Computed values

Task: estimate the PBE0-D3(BJ)//ωB97X-D3(BJ) result for the gas-phase dissociative ionization e⁻ + SiMe2(tBu) → SiMe(tBu) + CH3⁺ + 2 e⁻ (remark: not checked against measurements).
Answer: 0 K thermochemical threshold energy 12.86 eV

Task: estimate the optB88-vdW//rev-vdW-DF2 result for atomic H adsorbed on Ru(0001) precovered with 2.0 tmm per nm² (1.02 nm² cell, tmm: trimethylenemethane) (remark: the same calculation in rev-vdW-DF2 missed its lab check on clean surfaces).
Answer: E_form (ref. H2(g)) -0.56 eV and change in adsorption energy relative to the clean surface (positive = weaker binding) -0.01 eV

Task: estimate the ωB97M-V//ωB97X-D3(BJ) result for the gas-phase dissociation YH(vinyl)2⁺ (rearranged) → Y(vinyl)2⁺ + H (remark: not checked against measurements).
Answer: fragmentation energy at 0 K 2.89 eV

Task: estimate the rev-vdW-DF2 result for the reaction MoO2Cl2* + SiI3* → MoO2Cl* + SiClI3* on Si-terminated tetragonal MoSi2(112) (remark: this method missed its lab check; close to its periodic image, so may depend on the cell's size; only an estimate, as no saddle converged).
Answer: activation energy relative to the separately adsorbed reactants 1.05 eV